Calculated properties

Crystal, Space group, System, Method, Remark, Result
AlZr, #63, zirconium-on-aluminum antisite defect (Zr_Al), r²SCAN + dilute-defect thermodynamics with r²SCAN vibrations, not checked against measurements; uses lower magnetic states in which it wasn't relaxed, "log10 of the equilibrium defect concentration per lattice site at 400 °C in the stoichiometric crystal -10.0; lg c_d at thermal equilibrium, 400 °C, +0.2 at.% Al off stoichiometry, c_d per lattice site -17.3; lg c_d at thermal equilibrium, 400 °C, +0.2 at.% Zr off stoichiometry, c_d per lattice site -2.7"
"hydroxylated monoclinic ZrO2(-111), with 2.3 terminal OH, 2.3 bridging OH and 2.3 H2O per nm²", -, "reaction O-H* + SiMe3(NMe2) → O-SiMe3* + HNMe2 (first ligand exchange), 1.33 nm² supercell", HSE06-D3(BJ)//r²SCAN+rVV10, -, theoretical thin-slab band gap with surface states for the starting surface 5.58 eV; energy of the slab's highest occupied state with respect to vacuum prior to reaction -7.37 eV; vacuum-referenced LUMO level of the slab prior to the reaction -1.79 eV; theoretical thin-slab band gap including surface states after the reaction and removal of any gaseous product 5.58 eV; E_HOMO − E_vac of the slab after the reaction step with any gaseous product removed -7.10 eV; E_LUMO of the reacted slab vs. vacuum (any gas-phase product removed) -1.53 eV
gaseous TiCl(OMe)2, -, name: chlorodimethoxotitanium, ωB97M-V//ωB97X-D3(BJ), not checked against measurements, IE_v 7.82 eV; adiabatic IE 7.52 eV; vertical EA 0.35 eV
"amorphous mixed oxide of indium, gallium and zinc in the atomic proportions 1:2:1", -, "O atom (bonded to 3 In and 1 Zn; 3.38 Å from the defect) at an O vacancy holding one H (charge -1; as H on metal; the missing O was bonded to 3 Ga; nearest metals In at 1.6 Å, Zn at 1.7 Å, In at 2.6 Å, Ga at 2.7 Å and Zn at 3.9 Å)", HSE06 on r²SCAN geometries, "such values missed their lab check; a learned potential made the glass; metals trap two of the electrons, and in HSE06 such forms are almost never as stable as charge +1", ¹⁷O C_Q -2.51 MHz
(101) face of alpha-cristobalite SiO2 carrying 4.9 hydroxyls per square nanometre as single silanols, -, "Ru atom (in a molecule with no bond to the surface; bonded to 10 C) of intact adsorbed (benzene)(1,3-cyclohexadiene)ruthenium, adsorbate coverage of 0.61 per nm²", r²SCAN ΔSCF on r²SCAN+rVV10 geometries, "its lab check passed, but had no case like this; its calibration, in a metal, may not carry over; less sure for a transition metal in a compound", BE(Ru 3d5/2) relative to E_vac of the surface prior to adsorption (single-line experimental calibration) 285.51 eV
the reaction Al(CH3)2ClI* → Al(CH3)ClI* + CH3* on Al-terminated Al3Ta(110), -, -, r²SCAN+rVV10//rev-vdW-DF2, "the same calculation in rev-vdW-DF2 missed its lab check; the barrier may be too low, as DFT didn't follow the whole path", activation energy (E_a) relative to the adsorbed reactant state 1.02 eV
"amorphous mixed oxide of indium, gallium and zinc in the atomic proportions 2:2:1", -, "Zn atom (bonded to 4 O at 1.95 to 2.08 Å), quenched structure 1, no defects", LAK on r²SCAN geometries, such values missed their lab check; a learned potential made the glass, ⁶⁷Zn quadrupole coupling C_Q (eQV_zz/h) 27.5 MHz
rutile-type TiO2(110) slab with 3.5 HBr per nm² adsorbed on its originally bare surface, -, 1.15 nm² surface cell, r²SCAN+rVV10, sensitive to the slab's thickness, highest occupied energy level in the top half of the slab with respect to vacuum -7.21 eV; E_LUMO − E_vac for the upper half of the slab -5.67 eV
gaseous FeBr2(CO)2, -, name: dibromodicarbonyliron, binary-encounter-Bethe (BEB) theory on Hartree-Fock orbitals with an ωB97M-V threshold, not checked against measurements; Hartree-Fock's electronic state may differ from DFT's, total ionisation cross section σ_ion for 10 eV electrons 0.0729 Å²; total ionisation cross section σ_ion for 12 eV electrons 0.852 Å²; total ionisation cross section σ_ion for 15 eV electrons 3.11 Å²; total ionisation cross section σ_ion for 20 eV electrons 6.18 Å²; total ionisation cross section σ_ion for 30 eV electrons 10.8 Å²; total ionisation cross section σ_ion for 50 eV electrons 14.6 Å²
"initially bare Mo(110), then modified (added H: 4.8 per nm²)", -, "recoil ejection of H from the surface, kick along the outward normal to the H atom, which has 3 H-Mo bonds to the surface and is outermost, 0.84 nm² cell at 0 K", r²SCAN molecular dynamics, "this method missed its lab check on differences between elements' cohesive energies; from the kinematics of one elastic head-on hit from behind, so not a sputtering threshold", minimum He ion energy needed to transfer the threshold recoil energy 4.92 eV; minimum Ne ion energy needed to transfer the threshold recoil energy 17.4 eV; minimum Ar ion energy needed to transfer the threshold recoil energy 32.9 eV; minimum Kr ion energy needed to transfer the threshold recoil energy 67.3 eV; minimum Xe ion energy needed to transfer the threshold recoil energy 105 eV; threshold electron energy for knock-on ejection 1.45 keV
adsorbed Rh(PF3) on Al/Rh-terminated RhAl(110), -, -, RPBE//rev-vdW-DF2, the same calculation in rev-vdW-DF2 missed its lab check, "formation energy taking Rh(s), HF(g), PH3(g) and H2(g) as the reference states -1.52 eV"
monoclinic HfO2, #14, "manganese at the hafnium position (Mn_Hf), M_tot = 4 μ_B at q = +1, M_tot = 3 μ_B at q = 0", HISS, the spin is unsure; such values missed their lab check, "Franck–Condon energy E_FC in final charge state +1, from the ground-state geometry of initial charge state 0 1.23 eV; S_HR in charge state +1, from the geometry of charge state 0 36; effective vibrational energy ħΩ of the charge +1 state along the +1/0 configuration coordinate 29 meV; Franck–Condon energy E_FC in final charge state 0, from the ground-state geometry of initial charge state +1 1.37 eV; S_HR in charge state 0, from the geometry of charge state +1 38; effective vibrational energy ħΩ of the charge 0 state along the +1/0 configuration coordinate 32 meV"